Compound; Case; Method; Result
OH-terminated m-HfO2(-111) (terminal OH: 2.3 nm⁻², bridging OH: 2.3 nm⁻²); "surface O atom (bonded to H and Hf, and to Si of the adsorbate; accepting an H bond from O; level with the adsorbate-free surface's top heavy atom) beside intact adsorbed SiH3(NMe2), at a coverage of 0.76/nm²"; r2SCAN on r2SCAN+rVV10 geometries; "Bader atomic charge q(O) in the electronic ground state -1.39 e; Bader charge on O in the core-hole state, including the charge of the hole -0.86 e"
m-zirconium dioxide; C_O–Sr_Zr center, O site (3 × Zr, 2.05–2.16 Å), q = 0; r2SCAN; "O Bader charge (one atom, 2.9 Å from the defect center) -1.32 e; O Bader charge (one atom, 3.0 Å from the defect center) -1.31 e; O Bader charge (one atom, 3.1 Å from the defect center) -1.32 e; average Bader charge of 2 O atoms 3.2 Å from the defect center -1.34 e; Zr Bader charge (one atom, 3.7 Å from the defect center) 2.61 e; average Bader charge of 2 O atoms 3.8 Å from the defect center -1.35 e"